adsorbate-free cubic-phase TaN(100) with structural distortion, I atom (in I2Si; bonded to Si, and to Ta of the surface; one of 2 alike) of reacted SiI4 (split into I2Si (on Ta) and 2 × I (on Ta)), at a coverage of 0.65/nm²
functional: PBEsol ΔSCF on r2SCAN+rVV10 geometries
remark: its lab check passed, but had no case like this; the thin slab distorts; the surface is metastable, as it has a lower form; the slab is probably too thin, so it may be 0.4 eV off; other products may be lower
I 3d5/2 BE (vs. EF, one-point calibration to experiment): 619.71 eV

Pt(CH2CHCH2)2 adsorbed on Si-terminated PtSi(011) (axes b < a < c) precovered with 3.8 CH2CHCH2 per nm², surface cell area 1.58 nm²
functional: rev-vdW-DF2
remark: the layer rearranges into a higher form than its reference, and a lower one may exist
q_ads (Bader): -1.44 e
ΔΦ (after minus before adsorption): -0.07 eV
wavenumber of the stiffest harmonic adsorbate mode: 3098 cm-1